Nb3V2Si3 [P63/mcm]; r²SCAN; D_calc 6.56 g cm⁻³; ΔE vs. competing phases 20 meV per atom; cohesive energy 6.01 eV/atom; N(EF) 0.69 per eV per atom
hexagonal CaLaSi [P6_3/mmc, no. 194]; r²SCAN; D_calc 4.25 g cm⁻³; ΔE vs. competing phases 136 meV per atom; cohesive energy 4.05 eV/atom; N(EF) 0.64 per eV per atom
C49 ZrSi2; r2SCAN+rVV10; D_calc 4.90 g cm⁻³; ΔE vs. competing phases -15 meV per atom; cohesive energy 5.89 eV/atom; N(EF) 0.21 per eV per atom; vs measured: density = 4.88 g/cm³ (orthorhombic, theoretical density)
cubic CaScPd2 [Fm-3m, no. 225]; r2SCAN+rVV10; D_calc 6.48 g cm⁻³; ΔE vs. competing phases 81 meV per atom; cohesive energy 4.54 eV/atom; N(EF) 0.51 per eV per atom
tetragonal Tb5Ni2In [I4/mcm, no. 140]; r²SCAN; D_calc 8.64 g cm⁻³; ΔE vs. competing phases 30 meV per atom; N(EF) 0.93 per eV per atom
KSr2Br5 [I4/mcm]; r²SCAN; D_calc 3.93 g cm⁻³; ΔE vs. competing phases 36 meV per atom; cohesive energy 3.68 eV/atom; vs measured: KSr2Br5 (P21/c): density = 3.98 g/cm³ (single crystal, 5% Eu-doped)
rhombohedral AgScSn2S6 [R3, no. 146]; r²SCAN; D_calc 4.18 g cm⁻³; ΔE vs. competing phases 45 meV per atom; cohesive energy 3.94 eV/atom
YPt2Pb [P63/mmc]; r2SCAN+rVV10; D_calc 13.73 g cm⁻³; ΔE vs. competing phases 48 meV per atom; cohesive energy 5.77 eV/atom; N(EF) 0.47 per eV per atom
tetragonal HfNbC2 [P4/mmm, no. 123]; r²SCAN; D_calc 10.38 g cm⁻³; ΔE vs. competing phases 16 meV per atom; cohesive energy 7.87 eV/atom; N(EF) 0.29 per eV per atom
triclinic NaMgSbO4 [P1, no. 1]; r²SCAN; D_calc 4.17 g cm⁻³; ΔE vs. competing phases 49 meV per atom; cohesive energy 4.47 eV/atom
Pt4H [Pm-3m]; r2SCAN+rVV10; D_calc 20.45 g cm⁻³; cohesive energy 5.22 eV/atom; N(EF) 1.165 per eV per atom
CsYSe2 [P63/mmc]; r2SCAN+rVV10; D_calc 4.94 g cm⁻³; ΔE vs. competing phases -91 meV per atom; cohesive energy 4.68 eV/atom
tetragonal LaRuP [P4/nmm, no. 129]; r²SCAN; D_calc 6.69 g cm⁻³; ΔE vs. competing phases 104 meV per atom; cohesive energy 5.65 eV/atom; N(EF) 0.17 per eV per atom
TcAlGe [Fdd2]; r²SCAN; D_calc 7.74 g cm⁻³; ΔE vs. competing phases 22 meV per atom; cohesive energy 5.01 eV/atom
trigonal YCuTe2 [P3m1, no. 156]; r²SCAN; D_calc 6.00 g cm⁻³; ΔE vs. competing phases 29 meV per atom; cohesive energy 4.20 eV/atom
LaRe4Al8 [I4/mmm]; PBE; D_calc 8.36 g cm⁻³; ΔE vs. competing phases 21 meV per atom; cohesive energy 5.18 eV/atom; N(EF) 0.35 per eV per atom
Ba4Al3Si3H4 [R3m]; r2SCAN+rVV10; D_calc 3.95 g cm⁻³; ΔE vs. competing phases 21 meV per atom; cohesive energy 3.68 eV/atom; N(EF) 0.10 per eV per atom
rhombohedral Tl2Pb5Bi2Te10 [R-3m, no. 166]; r²SCAN; D_calc 7.87 g cm⁻³; cohesive energy 2.76 eV/atom; N(EF) 0.471 per eV per atom
orthorhombic KBCl4 [Cmcm, no. 63]; r2SCAN+rVV10; D_calc 1.96 g cm⁻³; ΔE vs. competing phases 16 meV per atom; cohesive energy 3.65 eV/atom
orthorhombic LiSrPd4 [Cmmm, no. 65]; LDA; D_calc 8.41 g cm⁻³; N(EF) 0.48 per eV per atom
hexagonal CuIrO2 [P6_3/mmc, no. 194]; r²SCAN; D_calc 9.78 g cm⁻³; ΔE vs. competing phases 179 meV per atom; cohesive energy 4.74 eV/atom
1T-TiSe2 [P-3m1]; rev-vdW-DF2; D_calc 5.31 g cm⁻³; N(EF) 0.31 per eV per atom; vs measured: density = 5.26 g/cm³ (hexagonal)
chalcopyrite CuAlS2; r²SCAN; D_calc 3.50 g cm⁻³; ΔE vs. competing phases -62 meV per atom; cohesive energy 4.32 eV/atom; vs measured: density = 3.45 g/cm³
SrRh2P2 [I4/mmm]; PBE; D_calc 6.33 g cm⁻³; ΔE vs. competing phases 44 meV per atom; cohesive energy 4.96 eV/atom; N(EF) 0.63 per eV per atom
cubic KCl3 [Pa-3, no. 205]; r2SCAN+rVV10; D_calc 2.15 g cm⁻³; ΔE vs. competing phases 15 meV per atom; cohesive energy 2.48 eV/atom
rhombohedral Mn4Ni5Sb4 [R3m, no. 160]; r²SCAN; D_calc 7.95 g cm⁻³; ΔE vs. competing phases 38 meV per atom; cohesive energy 3.88 eV/atom; N(EF) 0.35 per eV per atom
monoclinic HfWAs4 [Cm, no. 8]; r2SCAN+rVV10; D_calc 10.11 g cm⁻³; ΔE vs. competing phases 9 meV per atom; cohesive energy 5.05 eV/atom; N(EF) 0.02 per eV per atom
trigonal Na2ZrP2 [P-3m1, no. 164]; r²SCAN; D_calc 3.12 g cm⁻³; ΔE vs. competing phases 122 meV per atom; cohesive energy 3.73 eV/atom
tetragonal UCoBi2 [P4/nmm, no. 129]; r²SCAN; D_calc 12.23 g cm⁻³; cohesive energy 3.85 eV/atom; N(EF) 0.83 per eV per atom
tetragonal Ba3Pd8 [P-4m2, no. 115]; r²SCAN; D_calc 8.56 g cm⁻³; cohesive energy 4.03 eV/atom; N(EF) 0.539 per eV per atom
tetragonal AcBeSi [I4_1md, no. 109]; PBEsol; D_calc 6.81 g cm⁻³; N(EF) 0.76 per eV per atom
monoclinic CrFeSb4 [P2/m, no. 10]; r²SCAN; D_calc 7.49 g cm⁻³; ΔE vs. competing phases 70 meV per atom; cohesive energy 3.03 eV/atom; N(EF) 0.53 per eV per atom